initial complex of BBr3 with SiH3N(CH3)2 on the gas-phase ligand-exchange pathway to BBr2N(CH3)2 + SiH3Br, singlet spin state by ωB97M-V//ωB97X-D3(BJ) (remark: not checked against measurements) => enthalpy minus the summed enthalpies of the isolated reactants, all at 298 K -116.9 kJ/mol
low-density amorphous InGaZnO4 (4.75 g/cm³), sample 3, generated by quenching, no defect introduced by LAK ΔSCF on r2SCAN geometries (remark: such values missed their lab check; a learned potential made the glass) => offset of the average oxygen 1s minus indium 3d binding-energy difference from the crystalline In2O3 value 0.19 eV, offset of the mean oxygen 1s minus gallium 2p binding-energy difference from the crystalline beta-Ga2O3 value -0.24 eV, offset of the average oxygen 1s minus zinc 2p binding-energy difference from the crystalline ZnO value -0.32 eV
XeF2 adsorbate on a clean TiSi2(001) substrate (C54 phase), coverage 0.64 per nm², reacted: split into Xe (on Ti) and 2 × F (on Ti), 2 Xe-F bonds opened by rev-vdW-DF2 (remark: not checked against measurements; the thin slab distorts; the surface is metastable, as it has a lower form) => energy change on reactive adsorption of the gas-phase molecule (negative if exothermic) -8.24 eV
rutile TiO2 with 2 Y for Ti and 2 Cl for O in 8 formula units, lowest arrangement found, stress-free, space group Imma by DD-PBE0 on r2SCAN+rVV10 geometries (remark: not checked against measurements) => calculated E_gap 3.5 eV
reaction TiCl(OH)(g) + e⁻ → Ti(OH)⁺(g) + Cl⁻(g) + e⁻ by r2SCAN-D4//ωB97X-D3(BJ) (remark: not checked against measurements; an electronic state is unsure) => thermodynamic threshold energy at 0 K 8.05 eV
monoclinic HfO2 [No. 14], Mo dopant on a Hf site (MoHf), charge -1, spin 3/2, about C1 symmetry, nucleus: Hf with 7 O at 2.03 to 2.24 Å, 3.35 Å from the atom with the most spin by HSE06 hybrid DFT (remark: hardly checked against measurements for such a metal; the isotropic part lacks core polarization) => ¹⁷⁷Hf Fermi contact hyperfine interaction 4.80 MHz, ¹⁷⁷Hf dipolar HFC A_dip (A∥ = A_iso + 2A_dip) -0.19 MHz
gas-phase bond fission of PH2Br yielding PHBr + H by ωB97M-V//ωB97X-D3(BJ) (remark: not checked against measurements) => bond dissociation energy at 0 K 3.28 eV
gas-phase reaction ZnH(SiMe3) → ZnH + SiMe3 by ωB97M(2)//PBE0-D3(BJ) => DH_298 (bond dissociation enthalpy) 285.4 kJ/mol
H2S adsorbed on graphite(0001), undissociated, 0.77 molecules/nm² by r2SCAN+rVV10 => net atoms-in-molecules (Bader) charge on the adsorbate 0.00 e, adsorption-induced work function change -0.08 eV
CH3Br(ads) on Si-terminated MoSi2(112), tetragonal phase by r2SCAN+rVV10//rev-vdW-DF2 (remark: the same calculation in rev-vdW-DF2 missed its lab check on binding energies) => harmonic-oscillator adsorption free energy at 10 Pa, 200 °C 0.58 eV, harmonic-oscillator adsorption free energy at 10 Pa, 300 °C 0.78 eV, harmonic-oscillator adsorption free energy at 10 Pa, 400 °C 0.98 eV
reaction N(CH3)2* + NH3* → HN(CH3)2* + NH2* on N-terminated ε-TaN(10-11) by harmonic transition-state theory on optB88-vdW//rev-vdW-DF2 (remark: the same calculation in rev-vdW-DF2 missed its lab check on barriers) => log10 of the site-normalized forward rate constant in s⁻¹ at unit coverages, 200 °C 1.2, log10 of the site-normalized forward rate constant in s⁻¹ at unit coverages, 300 °C 3.1, log10 of the site-normalized forward rate constant in s⁻¹ at unit coverages, 400 °C 4.4, log10 of the backward rate constant in site⁻¹ s⁻¹ at 300 °C and unit coverages 1.0
Os [P63/mmc], Mo migration by the vacancy mechanism, on Os's site, paired with a vacancy of Os by r2SCAN meta-GGA => QTAIM (Bader) net atomic charge of Mo at the saddle point 0.96 e, transition-state molybdenum magnetic moment 0.0 μ_B, defect relaxation volume in the saddle-point configuration 0.6 Å³, minimum Mo-Os distance at the transition state 2.67 Å
orthorhombic Pca2₁ Hf0.5Zr0.5O2, (011)-oriented film at 0% biaxial strain, single Hf16Zr16O64 special quasirandom structure by r2SCAN+rVV10 => V/N_cation 33.51 Å³, mean polar shift of the anions from ideal fluorite positions 0.288 Å, in-plane film stress, averaged over the two in-plane directions (tensile > 0) 0.1 GPa
amorphous Ga-Zn mixed oxide with a molar Ga-to-Zn ratio of 1:1, O atom (neighbours Ga at 1.82 Å (which has 4 O), Ga at 1.83 Å (4 O), Ga at 2.19 Å (5 O); 2.4 Å from the defect) at interstitial H (charge -1; as H on metal; nearest metals Ga at 1.6 Å, Ga at 2.2 Å, Ga at 3.0 Å, Zn at 3.1 Å and Zn at 3.3 Å) by HSE06 on r2SCAN geometries (remark: such values missed their lab check; a learned potential made the glass; usually not the lowest form at this charge) => electric quadrupole coupling constant C_Q of the O-17 nucleus 4.97 MHz, ηQ 0.86
amorphous In-Ga-Zn-O (In:Ga:Zn = 1:3:2), O atom (bonded to 2 In and 2 Ga; 3.96 Å from the defect) at an O vacancy (charge 0; the missing O was bonded to 2 Ga and 1 Zn; nearest metals Ga at 1.5 Å, Ga at 1.8 Å, Zn at 2.7 Å, Ga at 3.4 Å and Zn at 3.5 Å) by HSE06 on r2SCAN geometries (remark: such values missed their lab check; a learned potential made the glass) => electric quadrupole coupling constant C_Q of the O-17 nucleus 2.59 MHz
N2 on clean Si(100)-p(2×2) with buckled dimers, undissociated, 0.85 molecules/nm² by HSE06-D3//r2SCAN+rVV10 (remark: the same calculation in r2SCAN+rVV10 missed its lab check) => binding energy to the surface (negative if bound) -0.13 eV
gas-phase reaction Ga(OMe)3 → Ga(OMe)2 + OMe by a collision-limit estimate on CCSD(T)//PBE0-D3(BJ) (remark: not checked against measurements) => upper-bound log10 k(p→∞) at 200 °C, with k in s⁻¹ -22.6, upper-bound log10 k(p→∞) at 300 °C, with k in s⁻¹ -15.3, upper-bound log10 k(p→∞) at 400 °C, with k in s⁻¹ -10.2
single Pd atom on free-standing ML 1T-HfS2 with a top-bottom S vacancy pair at the shortest possible separation, at its landing site by r2SCAN+rVV10 => net Bader charge of Pd -0.86 e, Pd magnetic moment (Hirshfeld) 0.00 μ_B, total magnetic moment 0 μ_B, minimum Pd–Hf separation 2.63 Å
O vacancy holding two H in amorphous In-Ga-Zn oxide (In:Ga:Zn = 1:1:4), mean of the values at the individual sites by HSE06 + transition-state theory with r2SCAN prefactors (remark: a learned potential made the glass; not checked against measurements) => order of magnitude (log10) of the per-second rate of the lowest-barrier H hop among the metals at 100 °C, charge state 0 2.6, order of magnitude (log10) of the per-second rate of the lowest-barrier H hop among the metals at 250 °C, charge state 0 5.5, order of magnitude (log10) of the per-second rate of the lowest-barrier H hop among the metals at 400 °C, charge state 0 7.1
beta-Ga2O3 [C2/m], interstitial H, charge +1 by r2SCAN meta-GGA => Q_O (Bader, single atom at r = 1.1 Å from the defect centre) -1.32 e, Q_O (Bader, single atom at r = 1.4 Å from the defect centre) -1.30 e, average Bader charge of 2 Ga atoms 2.4 Å from the defect center 1.91 e, 2-atom average QTAIM charge for the lower-valued of 2 kinds of Ga site 2.5 Å from the defect centre 1.90 e, net Bader charge of one gallium atom located 2.5 Å from the center of the defect, for the higher-valued of 2 kinds of site there 1.99 e, average Bader charge of 4 O atoms 2.6 Å from the defect center -1.31 e
transition state of the gas-phase oxidative addition Ir(acac)(CO) + N2H4 → Ir(acac)(NH2)2(CO), singlet path; acac: acetylacetonate by ωB97X-D3(BJ) (remark: spin-contaminated) => magnitude of the imaginary wavenumber 1364 1/cm, sum of Hirshfeld charges on the atoms of the first reactant -0.10 e, magnitude of the net spin population on the first reactant's atoms 0.42
wurtzite-type CoO(0001) surface with a bridging OH coverage of 5.7 nm⁻² (model of the native oxide of Co), reaction BuSH → SBu* + H* (by S-H scission; BuSH = butanethiol), supercell area of 1.40 nm² by rev-vdW-DF2//r2SCAN+rVV10 (remark: not checked against measurements; this method nearly closes the oxide's gap) => reaction energy to the adsorbed products relative to the separated reactants (annealed surface) -1.43 eV
gaseous RuCl(NH2)⁺, quartet, cation of: amidochlororuthenium by ωB97X-D3(BJ) => energy of zero-point vibrations 0.735 eV, min. harmonic vib. freq. 125 1/cm, highest harmonic frequency ω_max 3574 1/cm
gas-phase bond fission of CaI2 yielding CaI + I by r2SCAN-D4//ωB97X-D3(BJ) (remark: not checked against measurements) => bond dissociation energy at 0 K 3.72 eV
gas-phase dissociation AlCl(OSiMe3)⁻ → AlCl + OSiMe3⁻ by ωB97M-V//ωB97X-D3(BJ) (remark: not checked against measurements) => dissociation energy (T = 0 K) 2.75 eV
gaseous TiCl3(NHMe), name: trichloro(methylamido)titanium by CCSD(T)//ωB97X-D3(BJ) (remark: not checked against measurements) => VIE 9.97 eV, vertical electron affinity 1.50 eV, EA_adiab 2.01 eV
intermediate in the aqueous cleavage of the Ge-H bond of Ge(SiH3)F2-H (a cluster model of SiGe) by HF, 3 further explicit waters, etchant at 1 mol/L, associative path; at this point: adduct by ωB97M-V/SMD//B3LYP-D4 => Ge-H WBO (bond to leaving group) 0.91, charge of the central Ge in Knizia's intrinsic atomic orbital scheme 1.12 e, leaving H atom charge (IAO) -0.10 e
silanol-terminated SiO2(101) in the α-cristobalite structure, αOH = 4.9 OH/nm² (single silanols only), reaction O-BCl2* + H2O → O-BCl(OH)* + HCl (co-reactant's ligand exchange; following O-H* + BCl3 → O-BCl2* + HCl; the grafted B is bonded to one O of the surface), surface supercell of 1.63 nm² by ωB97M-V//r2SCAN+rVV10 with a CCSD(T) cluster correction (remark: r2SCAN+rVV10 missed its lab check on barriers) => forward reaction barrier from the adsorbed state 0.62 eV, ΔE‡ measured from the infinitely separated reactants -0.27 eV, Ea,rev (from adsorbed products) 0.57 eV, overall energy barrier including desorption (largest rise from any state to a later one) 0.62 eV
RhTe2 [No. 205], DFT-r2SCAN optimised crystal structure by r2SCAN + SOC + Boltzmann transport with a constant mean free path (remark: the same calculation in r2SCAN missed its lab check) => apparent charge-carrier density from the modulus of the mean Hall constant at 295 K 2.85 ×10²² cm⁻³, 295 K Hall mobility per nm of MFP 1.42 cm²/(V s)
SiMe3(OMe) adsorbed on bare anatase TiO2(101), coverage 0.86 per nm², intact by RPA+rSE@PBEsol//r2SCAN+rVV10 (remark: not checked against measurements) => binding energy to the surface (negative if bound) -1.30 eV
amorphous In-Zn oxide (In:Zn = 1:2), In atom (neighbours O at 2.13, 2.13, 2.14, 2.23, 2.24 and 2.35 Å; nearest metal Zn at 2.98 Å; 3.66 Å from the defect) at interstitial H (charge 0; as H on metal; nearest metals Zn at 1.7 Å, Zn at 1.8 Å, In at 2.8 Å, Zn at 2.9 Å and Zn at 3.3 Å) by r2SCAN meta-GGA (remark: a learned potential made the glass; the structure isn't a minimum in HSE06; this method's Ga and In couplings were 30 to 70% too small in two measured radicals; the isotropic part lacks core polarization; this form is never the stable one in HSE06) => a_iso(¹¹⁵In) -64.9 MHz, A_min(¹¹⁵In) (hyperfine principal value of smallest magnitude) -64.5 MHz, ¹¹⁵In hyperfine interaction along the principal axis of second-strongest coupling -65.1 MHz, largest-magnitude principal value of the ¹¹⁵In hyperfine tensor -65.3 MHz
Ge, C interstitial (C_i), defect charge +1, spin moment 1 μB, 1×10²⁰ defects per cm³, phonon-electron scattering not included by HSE06 (partly with r2SCAN force constants) + T-matrix and Boltzmann transport (remark: the same calculation in r2SCAN missed its lab check on dopants that give free carriers; leaves out scattering by the defect's spin or reorientation; rough, as its electronic state depends on the k-points) => phonon thermal conductivity at 200 K 51.9 W m⁻¹ K⁻¹, phonon thermal conductivity at 400 K 29.9 W m⁻¹ K⁻¹, phonon thermal conductivity at 600 K 21.3 W m⁻¹ K⁻¹